Calculated properties

- BaSrPdPt (Amm2): r²SCAN lightness in the CIE L*a*b* color space 71, a* (CIELAB colour) -2, CIELAB b* -2, CIELAB chroma C* 3